Computed values

With DFT-r2SCAN, we obtain for Mo3Hf [Immm] an absorptive part of the interband relative permittivity at 0.5 eV of 73, an absorptive part of the interband relative permittivity at 0.75 eV of 58, an absorptive part of the interband relative permittivity at 1 eV of 50, an absorptive part of the interband relative permittivity at 1.25 eV of 46, an absorptive part of the interband relative permittivity at 1.5 eV of 37 and an absorptive part of the interband relative permittivity at 2 eV of 31.